Simulation summary

1. Ca-doped wurtzite ZnO with Ca on 8.33% of cation sites, (0001) thin film under -1% biaxial strain, one quasirandom Zn₄₄Ca₄O₄₈ supercell, monodomain state: DFT-PBEsol (remark: the same calculation in r2SCAN+rVV10 missed its lab check) effective piezoelectric coefficient d33,f of a clamped film along the film normal 5.96 pm/V
2. reaction Zr(CH3)* → Zr* + CH3* on Si-terminated ZrSi2(021) (axes c < a < b): RPBE//rev-vdW-DF2 (remark: an earlier saddle may be higher) activation energy (Ea) relative to the adsorbed reactant state 0.25 eV
3. aqueous conversion of [Ga(H2PO4)(OH)(H2O)4]⁺ (octahedral, singlet, ligand bound by 1 phosphoryl O, protonated at phosphoryl O ×2) to [Ga(H2PO4)(OH)(H2O)3]⁺ (trigonal bipyramidal, singlet, ligand bound by 1 phosphoryl O, protonated at phosphoryl O ×2), balanced by liquid water; ligand, in any protonation state: phosphate: PBE0-D3(BJ)/SMD//B3LYP-D4 with no outer waters (remark: not checked against measurements) standard free energy change ΔG° at 25 °C 16.7 kJ mol⁻¹
4. CuAl2 (space group I4/mcm), free-standing 1.84 nm thick (110) film, 17 atomic layers, both faces Al-terminated and cut 1.35 Å above the next Al layer, with 4.9 O atoms/nm² adsorbed in an ordered layer on the top face: RPBE on rescaled r²SCAN geometries (remark: this method missed its lab check on elements' work functions) work function Φ averaged over both faces 4.21 eV
5. N occupying the oxygen site in amorphous 5:1:6 In-Ga-Zn oxide, charge +1, as N bonded to an O, with O bonded to Zn at 2.02 Å, In at 2.18 Å, and N bonded to Zn at 1.92 Å, Zn at 1.93 Å, Zn at 2.01 Å: DFT-r2SCAN (remark: a learned potential made the glass) oxygen–nitrogen bond length 1.541 Å, harmonic wavenumber of the highest localised defect vibration (host immobilised) 733 cm^-1, Bader charge q_Bader of that O -0.89 e, Bader charge q_Bader of that N -0.87 e
6. the reaction Ta(N(CH3)2)2* + H* → Ta(N(CH3)2)* + HN(CH3)2* on Al-terminated Al3Ta(110): harmonic transition-state theory on optB88-vdW//rev-vdW-DF2 (remark: the same calculation in rev-vdW-DF2 missed its lab check on barriers; the saddle is only one stage's, and another may be higher; DFT didn't follow the whole path) log10(kf/s⁻¹) at 200 °C, per site at unit coverages -0.6, log10(kf/s⁻¹) at 300 °C, per site at unit coverages 2.0, log10(kf/s⁻¹) at 400 °C, per site at unit coverages 3.9, log10 of the reverse rate constant in s⁻¹ at 300 °C, per site at unit coverages 5.9
7. gas-phase dissociation AsCl2(SMe)⁻ → AsCl(SMe) + Cl⁻: ωB97M-V//ωB97X-D3(BJ) (remark: not checked against measurements) dissociation energy D_0 1.22 eV
8. gaseous InCl3, name: indium trichloride: r²SCAN-D4//ωB97X-D3(BJ) (remark: not checked against measurements) vertical ionisation energy (VIE) 11.07 eV, adiabatic ionisation energy 10.77 eV, vertical electron affinity 1.18 eV, adiabatic electron affinity EA_ad 2.54 eV, negative-ion vertical detachment energy 3.48 eV
9. low-density amorphous structure of InGaZnO₄ at 5.24 grams per cubic centimetre, O atom (bonded to 4 In; 3.46 Å from the defect) at an O vacancy (charge +2; the missing O was bonded to 1 In and 2 Zn; nearest metals Zn at 2.2 Å, In at 2.4 Å, Zn at 3.0 Å, Ga at 3.1 Å and Ga at 3.2 Å): LAK on r²SCAN geometries (remark: such values missed their lab check; a learned potential made the glass) electric quadrupole coupling constant C_Q of the O-17 nucleus -2.48 MHz
10. bare Si(100), with buckled dimers (p(2×2)), C atom (bonded to 3 H and N; one of 6 alike) of intact adsorbed ZrCp(NMe2)3, coverage 0.85 per nm²: r²SCAN ΔSCF on r²SCAN+rVV10 geometries (remark: its lab check passed, but had no case like this; partly dissociated, with a bond stretched by over 18%) binding energy Eb of the carbon 1s level with respect to the vacuum level of the surface without adsorbates (calibrated to one measured line) 291.27 eV
11. the first transition state in the aqueous cleavage of the Si-O bond of Si(CH3)(OH)2-OSiH3 (a cluster model of a low-k organosilicate) by H2F3⁻, 3 further explicit waters, etchant at 1 mol/L, associative path; at this point: Si-F forms and H transfer: ωB97M-V/SMD//B3LYP-D4 Si–O(leaving group) Wiberg bond index 0.71, IAO charge on the central Si atom 1.81 e, partial charge on the leaving oxygen from intrinsic atomic orbital analysis -1.01 e, Wiberg index of the developing Si···F bond 0.23
12. non-crystalline HfO₂ with 6.7 surface OH groups per square nanometer, reaction [C4H10O3P]H* + HfCp(NMe2)3 → [C4H10O3P]Hf(C5H5)(NMe2)2* + HNMe2 (HfCp(NMe2)3 = (cyclopentadienyl)tris(dimethylamido)hafnium) at a full inhibitor layer of butylphosphonic acid (bound by BuPO3H2 + OH* → PC4H10O3* + H2O; 3.3 per nm²), surface cell area 1.19 nm²: optB88-vdW//r²SCAN+rVV10 (remark: not checked against measurements; one patch of a glass that a learned potential made) reaction energy from the separated reactants to the adsorbed products -0.94 eV, reaction energy from the separated reactants to the separated products -0.84 eV